ordered CdTe0.75Se0.25 [P-43m], biaxially strained by +0.8% in the (001) plane | PET-MAD-S 1.6 (machine-learned potential) | strain energy per atom 0.471 meV/atom | mean in-plane stress σ∥ (positive = tensile) 0.281 GPa